Simulation summary

We ran r²SCAN on the bound B–vacancy pair, with the vacancy on the Al site, in AlOs (Pm-3m) (B coordination: 8 Os + 6 Al) and found that its B vibrational energy ħω (lowest of three modes, frozen host lattice) is 27 meV, its B vibrational energy ħω (middle of three modes, frozen host lattice) is 27 meV and its energy of the highest of the three local vibrational modes of B in a frozen host lattice is 27 meV. When the bound B–vacancy pair, with the vacancy on the Ti site, in TiC (Fm-3m) (B with 4 C in its coordination shell, host C pushed out of the lattice sites) is calculated with r²SCAN, the B vibrational energy ħω (lowest of three modes, frozen host lattice) is 56 meV, the B vibrational energy ħω (middle of three modes, frozen host lattice) is 68 meV and the energy of the highest of the three local vibrational modes of B in a frozen host lattice is 100 meV.